Calculated properties

Task: estimate the r²SCAN+rVV10 result for a substitutional Mg impurity at the Bi site (next to 2 S and 4 Te) in Bi4Sb2STe8 (P-1) (on 1 of 8 sublattice sites).
Answer: substitutional energy -1.16 eV

Q: What does PET-OMat-S (machine-learned potential) give for a substitutional Fe impurity at the Al site (site 1 of 3) in ZnAl6 (R-3m) (on 1 of 24 sublattice sites)?
A: The substitutional energy is -0.20 eV.